Calculated properties

r2SCAN run on Cu3Au-type VPt3 finished: net moment = 0.34 μB per atom [experimental value: saturation moment per atom 0.0253 μB (Cu3Au type, atomically ordered)]
r2SCAN run on Y2Ni4AlSi3(103) surface (P-4m2), spin-paired calculation finished: surface energy = 1.75 J/m²
r2SCAN run on CaPd3Si2 (C2/m) finished: energy of formation = -0.79 eV per atom
r2SCAN+rVV10 run on orthorhombic zinc tin nitride (Pna2_1) finished: volume = 13.4 Å³ per atom
r2SCAN run on LaAu (Pnma) finished: density = 10.10 g/cm³, energy above competing phases = 5 meV/atom, cohesive energy = 4.57 eV/atom, states at Fermi level = 0.72 per eV per atom
HSE06 run on trisodium oxybromide (Na3OBr) (Pm-3m) finished: calculated band gap = 3.38 eV
HSE06 run on Al2SeO6 (P4_2/mnm) finished: energy of formation = -1.95 eV per atom
r2SCAN run on Nb2CdC (P6_3/mmc) finished: resistivity at 300 K of a square wire 8 nm wide in r2SCAN, with any correction for spin-orbit coupling = 68.8 μΩ cm, Drude lifetime of the electrons at 300 K in r2SCAN, with any correction for spin-orbit coupling = 13.3 fs, phonon-limited resistivity at 77 K by Ziman's formula in r2SCAN, with any correction for spin-orbit coupling = 6.68 μΩ cm, plasma energy in r2SCAN, with any correction for spin-orbit coupling = 2.70 eV, rise of the phonon-limited resistivity with temperature at 300 K in r2SCAN, with any correction for spin-orbit coupling = 0.387 % per K, ratio of the highest to the lowest resistivity by direction in r2SCAN, with any correction for spin-orbit coupling = 1.28